According to r2SCAN, an O atom (bonded to 2 In and 1 Zn; 3.22 Å from the defect) at an O vacancy holding one H (charge +1; as H on metal; the missing O was bonded to 2 In and 1 Ga; nearest metals Ga at 1.8 Å, In at 2.2 Å, In at 3.0 Å, Ga at 3.7 Å and Ga at 3.7 Å) in InGaZnO4 in the amorphous state (remark: not checked against measurements; a learned potential made the glass; without the cell's charged background, about 0.2 eV higher per unit of positive charge; with the core hole its sign may differ) has an O 1s binding energy shift without final-state effects, relative to the O average in the defect-free film of -0.32 eV and an initial-state chemical shift of the O 1s XPS binding energy from the same atom's defect-free value of 0.30 eV.